Calculated properties

| Formula | Symmetry | Theory | Remark | Mixing energy relative to GaNbO4 and AlNbO4 in the C2/m structure [meV per atom] |
|---|---|---|---|---|
| AlGaNb2O8 | Cm | AM05 | doubtful: it includes the strain energy of another functional's geometry | 5.172 |